The (11-20) surface of HgZn3S4 (P3m1) (7.7 Å film) was studied in HISS, where its calculated smallest valence-to-conduction band gap at the same k-point equals 3.316 eV.
Zn(Al) in W2MoAl (P42/mmc) (1 in every 8 substituted) was studied in HISS, where its D(E) averaged from about 0.4 eV below to about 0.4 eV above EF equals 0.292 states/eV per atom.
Se(Pt)⁰ (site 1 of 5) in Pt5S4Se3Te3 (P3m1) (45-atom simulation cell) was studied in SOGGA (remark: doubtful: the average over energy may be far from the value at the Fermi level itself, and can even change the other way), where its D(E) averaged from about 0.4 eV below to about 0.4 eV above EF equals 0.296 states/eV per atom.
Sb(Sn) (site 1 of 3) in TiFe6Sn6 (P6/mmm) (1 in every 18 substituted) was studied in r²SCAN (remark: not the ground state), where its D(E) averaged from about 0.4 eV below to about 0.4 eV above EF equals 0.446 states/eV per atom, its spin polarization near EF equals -26.49 %, its net spin magnetization integrated over the cell equals 46.28 μ_B and its largest local magnetic moment (spin contribution) equals 2.671 μ_B.